Computed values

Task: estimate the rev-vdW-DF2 result for a (100)-cut slab of SrScSn (slab thickness of about 7 Å, surface indexed in the ordered cell).
Answer: E_vac − EF 3.43 eV

Q: What does HSE06 give for a Ba2Ta2O7(110) slab (C2/m, No. 12) (6.2 Å thick film)?
A: The mean nearest-neighbour distance is 1.969 Å, the slab thickness between the outermost nuclei is 4.688 Å and the separation of the closest pair of atoms is 1.815 Å.

Task: estimate the rMS-RPBEl result for a ScSe(11-20) slab (P-6m2, No. 187) (9.0 Å thick film).
Answer: electronic DOS in a window of about ±0.2 eV centered on the Fermi energy 0.432 states/eV per atom

Q: What does HSE06 give for a neutral Sc interstitial in Y6ScAlN8 (P2/m) (32-atom cell, from the pure elements) (remark: doubtful: it includes the strain energy of another functional's geometry)?
A: The defect formation enthalpy ΔHf is 0.68 eV.

Q: What does HSE06 give for the (10-11) surface of Nb2O3 (R-3) (12.5 Å film)?
A: The E_vac − E_CBM is 3.80 eV.

Q: What does PBEsol give for CrCoB (Fmmm)?
A: The electronic DOS in a window of about ±0.2 eV centered on the Fermi energy is 0.861 states/eV per atom, the electron spin polarization in an energy window around EF is -3.36 % and the highest spin magnetic moment among all atomic sites is 0.707 μB.

Q: What does PET-MAD-S 1.6 (machine-learned potential) give for MgZnGa (C2/m)?
A: The E_f is -0.14 eV/atom.

Q: What does r2SCAN give for substitutional Ga on the Mo site in A15 Mo3Ir (1/24 substitution)?
A: The a-axis length is 4.965 Å, the average nearest-neighbor distance at the 14-coordinate dopant site is 2.870 Å and the ΔV_atom/V_atom is -0.110 %.